PBE+D3 gives C2GeSi (No. 12) (at 3 gigapascals) a computed VBM–CBM gap of 0.00 eV.

PET-MAD-S 1.6 (machine-learned potential) predicts that Si2GeSn (No. 115) ((110)-plane biaxial strain: -0.5%) has a volume per atom of 24.2 Å3/atom.

PBE gives NbVO5 (Pmn21) (remark: doubtful) a conduction-band effective mass of 1.89 m_e.

RPBE gives GeSc2SeTe3 (No. 44) (-2.25% (100) biaxial strain, out-of-plane dimension fixed) (remark: doubtful: the gap is so narrow that the bands may be crossed or inverted) a computed minimum direct band gap of 0.103 eV.